Simulation summary

| Compound | Symmetry | Theory | Remark | Energy of mixing from InAlS2 and InAlSe2 in the Pnma structure [meV/atom] |
|---|---|---|---|---|
| InAlSeS | Pnma | LAK | doubtful: it includes the strain energy of another functional's geometry | -9.635 |